We ran PBE on a neutral Si-on-Ge antisite (3-fold site) in Ge2Si3C3Sn2 (space group P3m1) (30-atom cell) and found that its DOS near EF (about ±0.4 eV) is 0.069 states/eV per atom. We ran LDA on a 2D form of O3 Pb1 Se1 (space group P2_1/m, No. 11) (2 layers) and found that its direction-averaged hole mass mh (harmonic mean) is 5.491 m_e. When fcc Ag is calculated with PBE+SOC, the DOS near EF (about ±0.4 eV) is 0.277 states/eV per atom. When a 2D form of ordered W0.5Mo0.5S1.5Se0.5 (space group Pm, No. 6) (2 layers) is calculated with GLLB-SC, the calculated lowest direct band-gap energy E_dir is 1.626 eV. When a sheet of InGaSe2 (space group Pm) (1 layer) is calculated with PBE+D3(BJ), the average nearest-neighbor distance ⟨dNN⟩ is 2.514 Å, the thickness excluding van der Waals radii is 5.157 Å, the unit-cell edge length a is 3.879 Å and the b is 6.744 Å. We ran PBE on the (110) surface plane of C49 HfSi2 (space group Cmcm, No. 63) (3.6 Å film) (remark: doubtful) and found that its DOS near EF (about ±0.2 eV) is 0.661 states/eV per atom. As measured, bulk Ba1 Pt1 Si3 (BaNiSn3 type, I4mm) has a band gap of 0 eV (a metal, no gap). When the (100) surface plane of Ba1 Pt1 Si3 (space group I4mm, No. 107) (6.6 Å film) is calculated with LDA, the calculated energy gap is 0.00 eV. When a 2D form of Pt1 S2 (space group P-3m1, No. 164) (2 layers) is calculated with PBE+D3(BJ), the ionization potential (IP) is 5.51 eV.